First-principles data

Calculations on cubic CdS in No. 216 (under uniaxial tension along [100], all other stress components relaxed) with DFT (r2SCAN) (remark: past the first instability in r2SCAN) yield a transverse strain perpendicular to the loading direction and to [010] at 25% tensile strain of -8.8 %, a transverse strain perpendicular to the loading direction and to [010] at 27.5% tensile strain of -9.3 %, a transverse strain perpendicular to the loading direction and to [010] at 30% tensile strain of -9.9 %, a transverse strain perpendicular to the loading direction and to [010] at 32.5% tensile strain of -10.3 %, a transverse strain perpendicular to the loading direction and to [010] at 35% tensile strain of -10.7 % and a transverse strain perpendicular to the loading direction and to [010] at 37.5% tensile strain of -11.1 %.